DFT results

Task: estimate the transition-state theory on optB88-vdW//r2SCAN+rVV10 (no better than guessing on published processes) result for the initial uptake of methylsilane with no inhibitor on pristine p(2×2) Si(100) with tilted dimers versus an amorphous Al2O3 surface with a coverage of 7.2 OH per nm² (precursor supplied at 10 Pa) (remark: r2SCAN+rVV10 missed its lab check on sticking probabilities; first steps on ideal surfaces, not a film's selectivity; one patch of a glass that a learned potential made; the slab has a lower form; this approach missed its lab check on selectivity; uptake on Al2O3 may be too high; uptake on bare Si may be too low).
Answer: log10 of the uptake rate on bare Si over that on Al2O3 (400 °C) 4.9 and log10 of the uptake rate on bare Si over that on Al2O3 (500 °C) 4.4

Task: estimate the transition-state theory on rev-vdW-DF2//r2SCAN+rVV10 result for Mo(CO)6 adsorbed on a full inhibitor layer of acetic acid (bound by AcOH + OH* → C2H3O2* + H2O; 3.4 per nm²), less one molecule per cell, on amorphous SiO2 with 4.1 OH per nm² (1.45 nm² cell, gas at 10 Pa) (remark: not checked against measurements; one patch of a glass that a learned potential made; the slab has a lower form; with estimated vibrations).
Answer: log10 of the equilibrium fractional coverage by the intact molecule, ignoring reactions (250 °C) -8.5

Q: What does harmonic transition-state theory on optB88-vdW//rev-vdW-DF2 give for TiF2* + H* → TiF* + HF* on γ-TiAl(110) (Al termination) (remark: the same calculation in rev-vdW-DF2 missed its lab check on barriers; the saddle is only one stage's, and another may be higher; DFT didn't follow the whole path)?
A: The log10 of the forward rate constant in s⁻¹ (200 °C, per site at unit coverages) is -16.0, the log10 of the forward rate constant in s⁻¹ (300 °C, per site at unit coverages) is -10.5, the log10 of the forward rate constant in s⁻¹ (400 °C, per site at unit coverages) is -6.7 and the log10 of the backward rate constant in s⁻¹ (300 °C, per site at unit coverages) is 10.7.

Q: What does r2SCAN-D4//ωB97X-D3(BJ) give for fragmentation of a free Zn(SiH3) molecule into Zn⁺ + SiH3⁻ by inelastic electron scattering (remark: not checked against measurements)?
A: The thermochemical threshold energy at 0 K is 8.85 eV.

Task: estimate the r2SCAN with HSE06 band edges result for interstitial N in tetragonal PbTiO3 (P4mm) (in the growth that favours it most, with chemical potentials relative to the elements of -1.03 eV for N) (remark: a lower state may be missing; not checked against measurements).
Answer: formation energy with Fermi level at valence band top (charge +3) 2.17 eV, formation energy with Fermi level at valence band top (charge +2) 3.33 eV, formation energy with Fermi level at valence band top (charge 0) 4.94 eV, formation energy with Fermi level at valence band top (charge -1) 6.52 eV, formation energy with Fermi level at valence band top (charge -2) 9.45 eV and formation energy with Fermi level at valence band top (charge -3) 11.20 eV

Q: What does rev-vdW-DF2//r2SCAN+rVV10 give for the reaction [C5H14NSi]* + HfCl4 → Cl* + [C5H14NSi]HfCl3* at a full inhibitor layer of (dimethylamino)trimethylsilane (bound by SiMe3(NMe2) → SiC5H14N* + ½ H2; 2.0 per nm²) on bare W(110) (1.48 nm² cell) (remark: not checked against measurements; the top may be a constrained point on the way into the layer)?
A: The transition-state energy (relative to the separated reactants) is 0.43 eV.

Task: estimate the DD-RSH-CAM result for a Gd-for-In substitution in zinc blende InP.
Answer: distance from the Gd atom to its nearest neighbour, P (charge 0) 2.67 Å and displacement of the Gd atom from the lattice site (charge 0) 0.15 Å

Q: What does HSE06 give for a Ta-for-Hf substitution in HfO2 (Pca2_1) (overall spin moment 1 μB when the defect charge is 0, 2 μB when it is -1) (remark: such values missed their lab check)?
A: The relaxation energy (charge 0, from the geometry of charge -1) is 0.88 eV, the Huang Rhys factor (charge 0, from the geometry of charge -1) is 16, the effective phonon energy (charge 0, along the 0/-1 configuration coordinate) is 47 meV, the relaxation energy (charge -1, from the geometry of charge 0) is 0.80 eV, the Huang Rhys factor (charge -1, from the geometry of charge 0) is 15 and the effective phonon energy (charge -1, along the 0/-1 configuration coordinate) is 44 meV.

Task: estimate the r2SCAN-D4//rev-vdW-DF2 result for the sublimation In2(dmap)2(Me)4(s) → In2(dmap)2(Me)4(g) (molecular crystal, SG P21/c, 4 f.u./primitive cell, disordered structure treated as ordered) (remark: the same calculation in rev-vdW-DF2 missed its lab check on differences between like compounds).
Answer: static sublimation energy (no vibrations) 114.1 kJ/mol, sublimation enthalpy at 298 K (estimated as the static energy minus 2RT) 109.1 kJ/mol and D4 dispersion part of the static sublimation energy 75.5 kJ/mol

Task: estimate the harmonic transition-state theory on optB88-vdW//rev-vdW-DF2 result for the elementary step CH2CH* + * → C2H2* + H* on Al3Ti(110) with Al termination (remark: the same calculation in rev-vdW-DF2 missed its lab check on barriers).
Answer: log10 of the forward rate constant in s⁻¹ (200 °C) 7.0, log10 of the forward rate constant in s⁻¹ (300 °C) 8.1, log10 of the forward rate constant in s⁻¹ (400 °C) 8.8 and log10 of the backward rate constant in s⁻¹ (300 °C, per site at unit coverages) 7.0

Q: What does RPBE//rev-vdW-DF2 give for the elementary step CO2* + * → CO* + O* on Al3Ta(110) with Al termination (remark: the saddle has no imaginary mode on a rigid slab)?
A: The activation barrier from the adsorbed reactant is 0.16 eV and the energy of the transition state relative to the gas-phase reactant is -0.03 eV.

Q: What does r2SCAN+rVV10 give for a gain peak (mostly the twist of NH2 bonded to two Si; the higher in wavenumber of 2 such) in the infrared difference spectrum (after less before, reacting groups only, field normal to the surface, 20 cm-1 line width) of the step N-MoF5* + N2H4 → N-MoF4(NHNH2)* + HF (earlier: MoF6 binds at N-H and loses F as HF; one surface proton had also moved) on (0001)-oriented β-Si3N4 with 6.0 NH2 and 6.0 NH surface species per nm² (simulation cell of 1.5 nm²) (remark: not checked against measurements; the product may have lower forms)?
A: The infrared intensity gained (per cell, as that of one line of the same height) is 59 km/mol.

Task: estimate the harmonic transition-state theory on optB88-vdW//rev-vdW-DF2 result for the reaction Ru(C6H6)(chd)* → Ru(cyclo[CH2CHCHCHCHCH])(C6H6)* + H* on Ru(0001) precovered with 1.3 chd per nm² (1.59 nm² cell, chd: 1,3-cyclohexadiene) (remark: the same calculation in rev-vdW-DF2 missed its lab check on clean surfaces' barriers; the search may have missed a lower arrangement of the layer; may be too fast, as any rise to the separated fragments isn't counted).
Answer: log10 of the forward rate constant in s⁻¹ (200 °C) 5.0, log10 of the forward rate constant in s⁻¹ (300 °C) 6.4 and log10 of the forward rate constant in s⁻¹ (400 °C) 7.4

Task: estimate the DD-r2SCAN + one-dimensional multiphonon theory with HSE06 coupling result for a F-for-C substitution in 4H-SiC (C_k site, net magnetic moment 1 μB when the charge is +2 and 0 μB when it is +1) (remark: one charge is never the lowest (negative U); from an extrapolated curve; such values missed their lab check badly, and real capture can be far faster).
Answer: direct multiphonon capture cross-section at 300 K (hole capture at charge +1) 6.8e-18 cm²

Q: What does RPBE//r2SCAN+rVV10 give for the reaction SiMe3(NMe2) → SiMe3* + NMe2* (dissociative adsorption) on uncovered Pt(111) surface (surface supercell of 1.07 nm²) (remark: r2SCAN+rVV10 missed its lab check on barriers; its electronic state is in doubt)?
A: The activation barrier (from the adsorbed state) is 1.16 eV, the transition-state energy (relative to the separated reactants) is 1.73 eV, the reverse barrier is 0.82 eV and the overall barrier (largest rise from any state to a later one) is 1.73 eV.

Task: estimate the RPBE result for a single Rh adatom on Rh(111) with Bi in a quarter of its top layer (remark: the same calculation in r2SCAN+rVV10 missed its lab check on metal adatoms; the added element's arrangement is assumed).
Answer: adsorption energy from the free atom (negative if bound) -3.456 eV